DFT results

At the r2SCAN meta-GGA level, Y3Pd4Cu4Sb4 in P-43m shows a mass density of 8.25 g/cm³, a ΔE vs. competing phases of 121 meV atom⁻¹, a cohesive energy Ec of 4.32 eV/atom and a N(EF) of 0.26 per eV per atom.

At the DFT (PBEsol) level, Ti3Tc2Ag7 in P4/mmm shows a net spin moment of 0.00 μB per atom.